First-principles data

| Compound | Space group | System | Functional | WF [eV] |
|---|---|---|---|---|
| PtGaAl4 | I41/amd | (110) surface, 10.5 Å film | HSE06 | 4.52 |